| Compound | Symmetry | System | Method | Remark | Result |
|---|---|---|---|---|---|
| trizinc diarsenate(001) | P2₁/c | outermost layer a half layer of Zn, subsurface O | DFT (r2SCAN) | - | E − E_VBM of occupied surface states 0.30 eV; mean in-plane tensile surface stress -1.0 N/m |
| CaCuCrS₃(001) | P2₁/m | outermost layer S, subsurface S and Cr, from the bulk band edges | hybrid DFT (HSE06) | - | IP 5.59 eV |
| SnSe2 | R-3m | neutral Sn vacancy, Sn-rich | r²SCAN+rVV10 | ends as Se on Sn's site beside a vacancy of Se | formation enthalpy 2.95 eV |
| Pr₆RuBr₁₀(010) | P-1 | outermost layer Br, subsurface Br and Pr | r²SCAN+rVV10 | - | specific surface energy 0.19 J/m² |